* otherwise Br-terminated Si(001)-(2×1), reaction AsH3(g) → AsH2* + H* (dissociative adsorption) at the two atoms of one dimer (bare Si and bare Si), 2.36 nm² surface cell: transition-state theory on HSE06-D3(BJ)//r2SCAN+rVV10 with a ωB97M-V cluster correction (remark: r2SCAN+rVV10 missed its lab check on barriers) log10 r (r in s⁻¹ per free site), from the gas phase at 1 Torr and 600 °C 4.5, log10 r (r in s⁻¹ per free site), from the gas phase at 1 Torr and 800 °C 4.2, log10 r (r in s⁻¹ per free site), from the gas phase at 1 Torr and 1000 °C 3.9, log10 k_ads→TS (k in s⁻¹) at 400 °C 7.2, log10 k_ads→TS (k in s⁻¹) at 600 °C 8.4, log10 k_ads→TS (k in s⁻¹) at 800 °C 9.2
* (0001) surface of β-Si₃N₄ with 6.0 NH₂ nm⁻² and 6.0 NH nm⁻², etch step (*N)2(*NH)SiF + MeOH(g) → (*N)2SiF(OCH3)···*NH2 (MeOH adding across the Si-N back bond (to *NH)), 1.50 nm² surface cell: transition-state theory on ωB97M-V//r2SCAN+rVV10 (remark: r2SCAN+rVV10 missed its lab check on barriers) log10 r (r in s⁻¹ per free site) from the gas phase at 1 Torr, 25 °C -24.4, log10 r (r in s⁻¹ per free site) from the gas phase at 1 Torr, 250 °C -13.5, log10 r (r in s⁻¹ per free site) from the gas phase at 1 Torr, 600 °C -7.5, log10 k_ads→TS (s⁻¹) at 25 °C, adsorbed state as reactant -20.8, log10 k_ads→TS (s⁻¹) at 250 °C, adsorbed state as reactant -6.8, log10 k_ads→TS (s⁻¹) at 600 °C, adsorbed state as reactant 0.5
* OH-terminated SiO₂(101) (α-cristobalite, single silanols, 4.9 OH nm⁻²), etch step (*NH)2(*O)SiF + HF(g) → (*NH)2SiF2 + *OH (HF breaking the Si-O back bond; NH in place of two of the site's O neighbours), 1.63 nm² surface cell: transition-state theory on rev-vdW-DF2//r2SCAN+rVV10 (remark: r2SCAN+rVV10 missed its lab check on barriers) log₁₀ of the barrier-crossing rate (s⁻¹ per free site) from the gas phase at 250 °C and 1 Torr -8.0, log₁₀ of the barrier-crossing rate (s⁻¹ per free site) from the gas phase at 600 °C and 1 Torr -3.9, log10 of the elementary-step rate constant in s⁻¹ from the adsorbed state at T = 25 °C -15.6, log10 of the elementary-step rate constant in s⁻¹ from the adsorbed state at T = 250 °C -3.8, log10 of the elementary-step rate constant in s⁻¹ from the adsorbed state at T = 600 °C 2.5
* clean silicon(001)-2×1 with its top two layers of germanium, reaction PH3(g) → PH2* + H* (dissociative adsorption) at the two atoms of one dimer (bare Ge and bare Ge), 2.36 nm² surface cell: transition-state theory on HSE06-D3(BJ)//r2SCAN+rVV10 (remark: r2SCAN+rVV10 missed its lab check on barriers) log10 r (r in s⁻¹ per free site), from the gas phase at 1 Torr and 400 °C 2.7, log10 r (r in s⁻¹ per free site), from the gas phase at 1 Torr and 600 °C 2.7, log10 r (r in s⁻¹ per free site), from the gas phase at 1 Torr and 800 °C 2.7, log10 r (r in s⁻¹ per free site), from the gas phase at 1 Torr and 1000 °C 2.7, log10 k_ads→TS (k in s⁻¹) at 400 °C 4.8, log10 k_ads→TS (k in s⁻¹) at 600 °C 6.5
* Ge(111), with one Cl on each top Ge atom, etch step (*Ge)3GeCl + H2O(g) → (*Ge)3Ge(OH) + HCl(g) (H2O replacing Cl), 1.25 nm² cell: transition-state theory on HSE06-D3(BJ)//r2SCAN+rVV10 with a CCSD(T) cluster correction (remark: r2SCAN+rVV10 missed its lab check on barriers) log₁₀ of the barrier-crossing rate (s⁻¹ per free site) from the gas phase at 25 °C and 1 Torr -14.1, log₁₀ of the barrier-crossing rate (s⁻¹ per free site) from the gas phase at 250 °C and 1 Torr -7.4, log₁₀ of the barrier-crossing rate (s⁻¹ per free site) from the gas phase at 600 °C and 1 Torr -3.8, log10 of the elementary-step rate constant in s⁻¹ from the adsorbed state at T = 25 °C -7.5